Computed values

formula, system, functional, remark, result
amorphous HfO2, "Hf vacancy, mean over sites", hybrid DFT (HSE06), this method missed its lab check; a learned potential made the glass; only 1 of 6 sites gave a value, vertical level above valence band (charge -2 to -3) 6.12 eV; vertical level below conduction band (charge -2 to -3) -0.49 eV
a-Ti₂₉.₈Pb₅.₃O₆₄.₉, -, r²SCAN+rVV10, a learned potential made the glass, harmonic heat capacity (100 K) 0.206 J/(g K); harmonic heat capacity (150 K) 0.318 J/(g K); harmonic heat capacity (200 K) 0.407 J/(g K); harmonic heat capacity (250 K) 0.473 J/(g K); harmonic heat capacity (300 K) 0.522 J/(g K); harmonic heat capacity (400 K) 0.585 J/(g K)